Simulation summary

crystal & space group & functional & colour parameter L* & a* value & CIE b* & C* (CIELAB color) \\
\hline
ordered Sr0.25Ca0.75Ag2 & R3m & r²SCAN & 91 & -2 & 13 & 13 \\